* amorphous HfO2 surface at a coverage of 6.7 OH per nm², S atom (bonded to 2 H, and to Hf of the surface) of intact adsorbed H2S, surface coverage 0.84 nm⁻²: r2SCAN ΔSCF on r2SCAN+rVV10 geometries (remark: not checked against measurements; one small patch, and a learned potential made the glass) core-level S 2p3/2 binding-energy shift (relative to S bonded to 2 H in gaseous H2S) -1.40 eV, initial-state part of the S 2p3/2 shift (relative to S bonded to 2 H in gaseous H2S) 0.42 eV, final-state (screening) part of the S 2p3/2 shift (relative to S bonded to 2 H in gaseous H2S) -1.82 eV
* Ru(0001)-(2×2) with 0.25 ML of O in hcp sites, S atom (bonded to 3 Ru of the surface) of reacted COS (split into CO (on Ru) and S (on Ru)), surface coverage 0.99 nm⁻²: RPBE ΔSCF on r2SCAN+rVV10 geometries (remark: not checked against measurements; other products may be lower) core-level S 2p3/2 binding-energy shift (relative to S bonded to C in gaseous COS, after adding the adsorbate-free surface's work function) -4.05 eV